Calculated properties

crystal, symmetry, case, functional, remark, result
(111)-oriented nickel surface, -, thickness t = 8.0 Å, GGA-PBE, -, density of electronic states g(E) within roughly 0.2 eV on either side of the Fermi level 1.700 states/eV per atom; spin polarisation in the vicinity of the Fermi level -80.05 %; max. atomic spin moment ms 0.714 μB
monoclinic GeCSi6, Cm, -, GGA-PBEsol, -, density of electronic states g(E) within roughly 0.2 eV on either side of the Fermi level 0.039 states/eV per atom
(11-20)-oriented trigonal barium silicide surface, P-3m1, thickness t = 10.2 Å, r²SCAN, -, density of electronic states g(E) within roughly 0.2 eV on either side of the Fermi level 0.272 states/eV per atom
CoCuSi2, Pmn21, -, LDA, -, density of electronic states g(E) within roughly 0.2 eV on either side of the Fermi level 0.388 states/eV per atom
(110)-oriented cubic MoCoSi surface, F-43m, thickness t = 9.8 Å, GGA-PBE, doubtful, density of electronic states g(E) within roughly 0.2 eV on either side of the Fermi level 0.620 states/eV per atom; spin polarisation in the vicinity of the Fermi level 5.32 %
(001)-oriented B33 ZrNi surface, -, thickness t = 6.1 Å, r²SCAN, -, density of electronic states g(E) within roughly 0.2 eV on either side of the Fermi level 1.015 states/eV per atom
Cu4Zn, I4/m, -, GGA-PBE, -, density of electronic states g(E) within roughly 0.2 eV on either side of the Fermi level 0.290 states/eV per atom
(100)-oriented orthorhombic MoPtNi surface, Imm2, thickness t = 5.4 Å, GGA-PBE, -, density of electronic states g(E) within roughly 0.2 eV on either side of the Fermi level 0.779 states/eV per atom
(101)-oriented tetragonal Na2Au surface, I4/mcm, thickness t = 8.7 Å, vdW-DF-cx, doubtful, density of electronic states g(E) within roughly 0.2 eV on either side of the Fermi level 0.297 states/eV per atom
(010)-oriented monoclinic Ni2GeSi surface, P21/m, thickness t = 5.1 Å, LDA, -, density of electronic states g(E) within roughly 0.2 eV on either side of the Fermi level 0.536 states/eV per atom
(100)-oriented monoclinic Hf4PtCd surface, C2/m, thickness t = 17.3 Å, r²SCAN, -, density of electronic states g(E) within roughly 0.2 eV on either side of the Fermi level 0.819 states/eV per atom
(10-10)-oriented trigonal TaMoN2 surface, P-3m1, thickness t = 9.9 Å, GGA-PBEsol, -, density of electronic states g(E) within roughly 0.2 eV on either side of the Fermi level 0.399 states/eV per atom
tetragonal Sr2RuNbO6, I4/m, -, RPBE, -, density of electronic states g(E) within roughly 0.2 eV on either side of the Fermi level 0.320 states/eV per atom; spin polarisation in the vicinity of the Fermi level -83.91 %; max. atomic spin moment ms 0.747 μB
(001)-oriented palladium surface, -, thickness t = 5.9 Å, GGA-PBE, -, density of electronic states g(E) within roughly 0.2 eV on either side of the Fermi level 2.293 states/eV per atom
(100)-oriented tetragonal BaSrSi4 surface, I-4m2, thickness t = 6.7 Å, GGA-PBEsol, -, density of electronic states g(E) within roughly 0.2 eV on either side of the Fermi level 0.449 states/eV per atom
(100)-oriented monoclinic TaNb4Ru5 surface, C2/m, thickness t = 13.2 Å, r²SCAN, -, density of electronic states g(E) within roughly 0.2 eV on either side of the Fermi level 0.633 states/eV per atom